Simulation summary

We ran RPBE ΔSCF on r2SCAN+rVV10 geometries on a C atom (bonded to O and Co, and to Si of the surface) of intact adsorbed CoCp(CO)2 on bare NiSi(010), in the setting Pnma, whose b is the shortest axis (coverage 0.89 per nm²) (remark: its lab check passed, but had no case like this; the thin slab distorts; the surface is metastable, as it has a lower form; partly dissociated, with a bond stretched by over 18%; a bond of the surface opens) and found that its C 1s core-level binding energy relative to EF (calibrated against one experimental peak) is 285.39 eV.

When the C–vacancy complex (CSi–VSi) in 4H-SiC (4H host, one h and one k site of the Si sublattice, -3 charge state, spin-1/2, near-Cs symmetry) is calculated with DD-PBE0 on HSE06 geometries, the combined contribution of all carbon atoms to the net spin magnetisation is 0.95 electrons and the combined contribution of all silicon atoms to the net spin magnetisation is 0.05 electrons.

We ran optB88-vdW//r2SCAN+rVV10 on W(CO)6 adsorbed on a full inhibitor layer of aniline (bound by aniline + OH* → C6H6N* + H2O; 4.5 per nm²), less one molecule per cell, on a-Al2O3 with an OH site density of 7.2 sites/nm² (supercell area of 1.11 nm²) (remark: not checked against measurements; one patch of a glass that a learned potential made; the slab has a lower form) and found that its adsorption energy of the intact molecule, negative when bound is -0.63 eV.

We ran a mean-field microkinetic model on rev-vdW-DF2 (worse than guessing on published processes) on thermal ALD of RhAl on Al/Rh-terminated RhAl(110) from [RhCl(CO)2]2, then Al(C2H5)3 (doses: 10 Pa for 2 s then 100 Pa for 10 s, with 5 s purges) (remark: this model missed its lab check; growth from the precursor alone may be false; the model has no sink for the precursor's carbon, so any that stays limits growth; self-limited growth, with solid C favoured) and found that its net Al growth per cycle at 100 °C is 1.1 atoms/nm², its net Rh growth per cycle at 100 °C is 1.1 atoms/nm², its net Al growth per cycle at 200 °C is 17 atoms/nm², its net Rh growth per cycle at 200 °C is 17 atoms/nm², its net Al growth per cycle at 300 °C is 27 atoms/nm² and its net Rh growth per cycle at 300 °C is 27 atoms/nm².

We ran DFT (r2SCAN) on F on O's site in amorphous In-Ga-Zn oxide (In:Ga:Zn = 3:1:1) (charge -1, as a fluoride ion, with two electrons trapped near it, with F bonded to In at 2.12 Å, In at 2.15 Å, In at 2.30 Å) (remark: a learned potential made the glass) and found that its highest defect-mode frequency in the harmonic, fixed-host approximation is 446 cm⁻¹ and its Bader charge of that F is -0.81 e.

We ran RPBE-D3//r2SCAN+rVV10 on HF on AlN(0001) with 75% of top Al sites capped by NH2 and 25% by NH3 (adsorbed as the whole molecule, 1.00 per square nanometre) (remark: not checked against measurements; the slab has an unscreened polarization field; at best metastable, as a reacted form is lower in r2SCAN+rVV10) and found that its adsorption energy (negative if bound) is -0.40 eV.

When TaCp2 adsorbed on Si-terminated TaSi2(10-12) is calculated with r2SCAN+rVV10//rev-vdW-DF2 (remark: the same calculation in rev-vdW-DF2 missed its lab check), the formation energy E_f with respect to solid tantalum and gaseous CH4 and H2 is 11.11 eV.

We ran PBEsol + Boltzmann transport with a constant relaxation time on C15 Ir2Y (r²SCAN geometry) (remark: the same calculation in r2SCAN missed its lab check on Hall coefficients for a constant mean free path; the mean Hall coefficient's sign depends on the scattering that is assumed) and found that its low-field ordinary Hall constant at 295 K (positive if hole-like) is -3.29 ×10⁻¹⁰ m³/C.

We ran HSE06 on r2SCAN+rVV10 geometries on tetragonal (P42/nmc) HfO2 with Fe on 6.25% of the cation sites and compensating vacancies on 1.56% of the O sites (stress-free, one quasi-random Hf30Fe2O63 cell) (remark: not checked against measurements; the tetragonal cell is distorted, and is tetragonal only on average) and found that its highest occupied energy level vs. that of the polar Pca2_1 polymorph, aligned on the anions is -0.06 eV and its CBO with respect to the polar Pca21 phase, aligned at the anions is 0.30 eV.

We ran optB88-vdW//r2SCAN+rVV10 on HfCl4 adsorbed on a full inhibitor layer of aniline (bound by aniline + OH* → C6H6N* + H2O; 4.3 per nm²), less one molecule per cell, on a-InGaZnO4 with an OH site density of 6.9 sites/nm² (supercell area of 1.16 nm²) (remark: not checked against measurements; includes a rearrangement of the surface; one patch of a glass that a learned potential made; the slab has a lower form) and found that its adsorption energy of the intact molecule, negative when bound is -1.32 eV.

When the reaction O-H* + AlMe2(OiPr) → O-AlMe2* + iPrOH (AlMe2(OiPr) = isopropoxodimethylaluminium) at a full inhibitor layer of bis(dimethylamino)dimethylsilane (bound by SiMe2(NMe2)2 + H* → SiC4H12N* + C2H7N; 2.1 per nm²) on a-SiO2 with an OH site density of 4.1 sites/nm² (supercell area of 1.45 nm²) is calculated with ωB97M-V//r2SCAN+rVV10 (remark: not checked against measurements; one patch of a glass that a learned potential made; the slab has a lower form; the top may be a constrained point on the way into the layer), the transition-state energy relative to the separated reactants is -0.89 eV.

We ran transition-state theory on HSE06-D3(BJ)//r2SCAN+rVV10 on tetrakis(dimethylamido)molybdenum adsorbed on amorphous MoO3 with 4.1 OH per nm² (a model of molybdenum's native oxide) (1.46 nm² cell, gas at 10 Pa) (remark: not checked against measurements; one patch of a glass that a learned potential made) and found that its log10(equilibrium coverage) of the molecularly adsorbed species at 250 °C, as a fraction of sites and with reactions neglected is 0.0.

We ran HSE06 on r2SCAN geometries on Si (Fd-3m, no. 227) (stretched along [211], otherwise unconstrained) (remark: the same calculation in r2SCAN missed its lab check; a rough estimate, from a coarse k-mesh) and found that its ideal tensile strength estimated at the r2SCAN peak strain is 23.9 GPa.

When a Zn interstitial defect (Zn_i) in Ge (minimum-energy configuration at every charge state) is calculated with DFT (r2SCAN), the diagonal component of the isotropic elastic dipole tensor, P11 = P22 = P33 (charge state +2, EF at VBM, positive for lattice expansion) is 7.8 eV.

When solid Mo(C5H4tBu)2(S2) (crystalline molecular solid, P21/c symmetry, primitive-cell Z = 4) is calculated with rev-vdW-DF2 (remark: this method missed its lab check on differences between like compounds; this functional's sublimation energies depend on the pseudopotentials), the magnitude of the static lattice energy (vibrations neglected) is 144.1 kJ/mol, the approximate solid-to-gas enthalpy change at 298 K (static energy change − 2RT) is 139.2 kJ/mol, the ΔE (crystal → unrelaxed gas-phase molecules) is 149.7 kJ/mol and the negative of the intramolecular strain energy in the crystal is -5.5 kJ/mol.

When the reaction Mo(CO)6 → Mo(CO)5* + CO* at a full inhibitor layer of iodoethane (bound by EtI → C2H4* + I* + ½ H2; 2.7 per nm²) on bare W(110) (1.48 nm² cell) is calculated with rev-vdW-DF2//r2SCAN+rVV10 (remark: not checked against measurements; from a constrained structure, not a true saddle; the inhibitors move aside, over an unknown barrier; the top may be a constrained point on the way into the layer), the transition-state energy relative to the separated reactants is 0.33 eV and the change in transition-state energy on inhibition, inhibited minus uninhibited, most favourable site on each surface is 5.17 eV.